Simulation summary

LaYO<sub>3</sub> (Imma, #74)
functional: r²SCAN-L
computed smallest direct gap: 3.980 eV